compound; space group; system; method; remark; result
Sr2AlNbO6; P4/mmm; -; SevenNet-l3i5+D3(BJ) (machine-learned potential); -; lowest zone-center optical phonon frequency (negative if imaginary) 30.53 cm-1
tetragonal CuAuAl2Se4; I-4, #82; -; HSE06; -; "unit-cell edge length a 5.756 Å; c 11.12 Å; density 5.680 g cm⁻³; average nearest-neighbour interatomic distance 2.433 Å; smallest first-neighbour distance of gold 2.604 Å; longest Au–neighbour distance in the first coordination sphere 2.604 Å"
monoclinic CdAsI; P21/m, #11; biaxially strained by +1.5% in the (001) plane; r²SCAN+D3(BJ); -; volume 34.2 Å3/atom
triclinic C6H12Se2; P-1, #2; under 0.5 GPa pressure; r²SCAN+D3(BJ); -; volume 9.8 Å3/atom
cubic LiGaC4N4; P-43m, #215; -; PET-OMAD-S+D3(BJ) (machine-learned potential); -; ΔH_f 0.18 eV atom⁻¹
monoclinic Na6CdSn2; C2/m, #12; under 6 GPa pressure; LDA; -; D(E) averaged from about 0.2 eV below to about 0.2 eV above E_F 0.195 states/eV per atom
orthorhombic YRu2GeC; Cmcm, #63; -; PET-OMat-S (machine-learned potential); -; "G_VRH 59.54 GPa; E_Hill 159.6 GPa; Poisson's ratio (Voigt–Reuss–Hill average) 0.340; longitudinal wave velocity of the polycrystalline aggregate 5.568 km s⁻¹; transverse sound velocity v_t of the polycrystalline aggregate 2.743 km s⁻¹; Debye temperature derived from elastic moduli 365.7 K"
tetragonal TiNbCo2Si4; P-4m2, #115; -; PBEsol; doubtful: the average over energy may be far from the value at the Fermi level itself, and can even change the other way; D(E) averaged from about 0.2 eV below to about 0.2 eV above E_F 0.742 states/eV per atom
hexagonal BaRh3Sn2; P6/mmm, #191; -; HSE06; -; "D(E) averaged from about 0.2 eV below to about 0.2 eV above E_F 0.240 states/eV per atom; G_VRH 64.55 GPa; E_Hill 163.4 GPa; elastic modulus C11 175.1 GPa; elastic modulus C12 52.65 GPa; elastic modulus C13 94.31 GPa"
Zr2Te; P63/mmc; on the lattice of Ti2Te; PET-OMat-S (machine-learned potential); -; B_0 192 GPa
Hf4NbN4; I4/m; at 10 GPa; LDA; -; calculated bandgap energy 0.00 eV
Be3HgS4; P-43m; -; LDA; -; "directionally averaged hole effective mass (harmonic mean) 0.555 m_e; G_VRH 41.23 GPa; E_Hill 107.5 GPa; elastic modulus C11 132.5 GPa; elastic modulus C12 70.78 GPa"
Mn4Fe2PbSn; P-4m2; -; r²SCAN; "not the ground state; doubtful: it includes the strain energy of another functional's geometry"; ΔH_f 0.27 eV atom⁻¹
cubic W2CrMn; Fm-3m, #225; -; MACE-MPA-0 (machine-learned potential); -; "longitudinal wave velocity of the polycrystalline aggregate 5.660 km s⁻¹; transverse sound velocity v_t of the polycrystalline aggregate 2.733 km s⁻¹; Debye temperature derived from elastic moduli 381.7 K"
cubic ZrFe2Sn; Fm-3m, #225; -; PET-OMat-S (machine-learned potential); -; "G_VRH 96.80 GPa; E_Hill 238.8 GPa; elastic modulus C11 283.4 GPa; elastic modulus C12 82.53 GPa; elastic modulus C44 94.43 GPa; Poisson's ratio (Voigt–Reuss–Hill average) 0.234"
UCu2As2; P-3m1; -; HSEsol; -; "D(E) averaged from about 0.2 eV below to about 0.2 eV above E_F 0.122 states/eV per atom; spin polarization around the Fermi energy 99.80 %; maximum atom-resolved spin moment 1.894 μB"
orthorhombic URh2Si2; Fmmm, #69; biaxially strained by +2.25% in the (110) plane; PBEsol; -; magnetization M 0.00 μ_B/atom
InGa3AsSb3; Pmm2; -; PET-MAD-S 1.6 (machine-learned potential); -; ΔH_f -0.25 eV atom⁻¹
Al4Se4TeS; Pmm2; -1.5% biaxial strain in the (100) plane; r²SCAN; -; volume 27.4 Å3/atom
cubic Cd4STe3; P-43m, #215; -; TASK; -; electron effective mass m* 0.15 m_e
In3Se2S; Immm; -; optB88-vdW; -; D(E) averaged from about 0.2 eV below to about 0.2 eV above E_F 0.444 states/eV per atom
rhombohedral Zn2SnSiO6; R3, #146; constrained to the Zn2SnGeO6 lattice; r²SCAN; -; electron effective mass m* 0.25 m_e
orthorhombic V4Mn3Ru; Pmmm, #47; -; PBEsol; -; ΔH_f -0.31 eV atom⁻¹
trigonal Y2STeH2; P-3m1, #164; -; MS1; -; volume 17.4 Å3/atom